Calculated properties

Q: What does DFT-LDA give for ZrGe2 (P6/mmm) (remark: doubtful: it includes the strain energy of another functional's geometry)?
A: The total energy with respect to the P6222 structure is 429.9 meV/atom.

Task: estimate the DFT (PBEsol) result for low cristobalite (silicon dioxide).
Answer: total energy with respect to the P6222 structure -6.96 meV/atom